SevenNet-l3i5 (machine-learned potential) gives Co substituting for V in A15 V3Pt (Pm-3n) (1 in 24) a substitutional energy of 0.1 eV.
hybrid DFT (HSE06) predicts that germanium-site gallium (Ga(Ge)) (site 2 of 2) in Sn2GeSi5 (P3m1, No. 156) (site fraction 1/6) has a computed widest DOS gap near the Fermi level EF of 0.260 eV and a computed energy of the lowest unoccupied state relative to the highest occupied state of 0.000 eV.
PET-OMAD-S (machine-learned potential) gives a neutral Ti-on-Hf antisite in Hf6TiN7 (R-3) (28-atom cell, from the pure elements) a defect formation enthalpy ΔHf of 0.1 eV.
DFT (r2SCAN) predicts that PtRb2H6 (Fm-3m, No. 225) has a formation energy of -0.5 eV/atom.
r2SCAN+D3(BJ) gives the (010) surface of Sr6GeN2 (C2/m, No. 12) (film 5.3 angstroms in thickness) a work function φ of 2.5 eV.
DFT (r2SCAN) gives cesium-site strontium (Sr(Cs)) in CsCl2 (I4/mmm, No. 139) (site fraction 1/10) a total spin moment per cell of 1 Bohr magnetons and a maximum atom-resolved spin moment of 0.446 Bohr magnetons.
hybrid DFT (HSE06) gives a neutral tin vacancy (V(Sn)) (6-fold site) in Sn4Ir6La (P-6m2, No. 187) (33-atom supercell, referenced to the pure elements) (remark: doubtful: it includes the strain energy of another functional's geometry) a defect formation enthalpy ΔHf of 4.1 eV.
HISS predicts that the (0001) surface of NiGeO3 (R-3, No. 148) (film 13.6 angstroms in thickness) has a maximum atom-resolved spin moment of 1.771 Bohr magnetons.
DFT (LDA) gives the (100) surface of Cu2Ag5 (C2/m, No. 12) (film 4.7 angstroms in thickness) a density of states N(E) averaged over approximately EF ± 0.2 eV of 0.269 states/eV per atom.
r2SCAN+SOC predicts that rutile stannic oxide (P42/mnm, No. 136) has a computed widest DOS gap near the Fermi level EF of 1.778 eV and a computed energy of the lowest unoccupied state relative to the highest occupied state of 1.778 eV. When it is measured, the band gap is 3.5 eV (n-type electrode).
DFT-PBEsol predicts that aluminum-site iron (Fe(Al)) in 2H-copper(I) aluminate (P63/mmc, No. 194) (site fraction 1/8) has a total spin moment per cell of 5 Bohr magnetons and a maximum atom-resolved spin moment of 3.822 Bohr magnetons.
OFR2 gives Ni5Ta (C2/m, No. 12) a density of states N(E) averaged over approximately EF ± 0.2 eV of 0.819 states/eV per atom.
hybrid DFT (HSE06) predicts that the (110) surface of RuIr4Co3 (P4/mmm) (3.7 Å film) has a computed E_gap of 0.0 eV.
DFT-PBEsol gives Ni substituting for Pt in MgTiIrPt (I-4m2) (1 in 8) a substitutional energy of 1.2 eV.
r2SCAN+SOC gives HfPd3Ga2 (P-3m1) a density of states N(E) averaged over approximately EF ± 0.4 eV of 0.423 states/eV per atom.
PET-MAD-S 1.6 (machine-learned potential) predicts that AlB3PAs3 (Pm, No. 6) has an atomic volume of 15 Å³ per atom.